MgO (Fm-3m) (share: 47.5) was studied in HSE06's form, relaxed, where its hybrid-functional self-trapping energy of a hole at the hybrid-relaxed geometry equals 0.49 eV and its self-trapped hole level depth (hybrid functional, relaxed) equals 2.16 eV. Within lattice Monte Carlo, wurtzite ZnO (lattices: solute 202 host 292, kelvin: 1200) is found to have a solid solubility of the Mg compound in the host of 37.3 %, a proportion of host dissolved in the neighbouring rock salt (RS) phase of 6.3 % and an excess chemical potential μ_ex of the solute at infinite dilution, per formula unit of 75 meV.